Ag3Al4 (space group R-3m)
functional: PET-OMAD-S (machine-learned potential)
bulk modulus: 95 GPa

Tl3Bi3Te5Se (space group Cm)
functional: PET-OMAD-S (machine-learned potential)
bulk modulus: 31 GPa

NiMoF6 (space group R-3)
functional: MACE-MPA-0 (machine-learned potential)
bulk modulus: 25 GPa

MgNiN (space group P4/mmm)
functional: vdW-DF3-opt1
bulk modulus: 140 GPa

Y2PdMn3Al4 (space group P-4m2)
functional: r²SCAN
bulk modulus: 80 GPa

Mn2Rh3Sb (space group P-3m1)
functional: GGA-PBEsol
bulk modulus: 196 GPa

Sr2SnSb2 (space group Immm)
functional: PET-OMAD-S (machine-learned potential)
bulk modulus: 40 GPa

MgCdZn2O4 (space group R3m)
functional: MACE-MPA-0 (machine-learned potential)
bulk modulus: 106 GPa

Ta2MnIn (space group P4/mmm)
functional: vdW-DF2
bulk modulus: 131 GPa

Hg3ZnTe4 (space group Amm2)
functional: MACE-MPA-0 (machine-learned potential)
bulk modulus: 36 GPa

HfTiAsB (space group P6_3mc), at the lattice parameters of HfTiAsP
functional: PET-MAD-S 1.6 (machine-learned potential)
bulk modulus: 92 GPa

Mg2TaN3 (space group C2/c)
functional: MACE-MPA-0 (machine-learned potential)
bulk modulus: 121 GPa

YHfFe2CGe2 (space group Cm)
functional: PET-OMat-S (machine-learned potential)
bulk modulus: 140 GPa

TiAlV2Pd12 (space group I4/mmm)
functional: MACE-MPA-0 (machine-learned potential)
bulk modulus: 175 GPa

TiV2W (space group Immm)
functional: GGA-PBEsol
bulk modulus: 193 GPa

TaPd2Ni (space group I4/mmm)
functional: EAM (force field)
remark: doubtful: it relaxed to a cell whose proportions differ from the given one's by over 8%
bulk modulus: 212 GPa

CdBe3S3Se (space group Pmm2)
functional: GGA-PBEsol
bulk modulus: 82 GPa

Pt2Ag3 (space group I4/mmm)
functional: GGA-PBEsol
bulk modulus: 175 GPa

MgIn2Se2Te2 (space group C2)
functional: r²SCAN
bulk modulus: 28 GPa

Ru8Cu (space group I4/mmm)
functional: GGA-PBEsol
bulk modulus: 310 GPa

Zr2Sn3S6Se4 (space group P3m1)
functional: PET-OMat-S+D3(BJ) (machine-learned potential)
bulk modulus: 39 GPa

CeFeGa2 (space group Cmcm)
functional: PET-OMat-S (machine-learned potential)
bulk modulus: 73 GPa

MnCo2Al (space group P4/mmm)
functional: PET-OMat-S (machine-learned potential)
bulk modulus: 184 GPa

Y2CuO4 (space group I4/mmm)
functional: GGA-PBEsol
bulk modulus: 159 GPa